We ran DFT-PBE on the (010) PtTiSi$_2$ surface [Pmn2$_1$] (5.5 Å thick film) and found that its calculated band gap is 0.00 eV.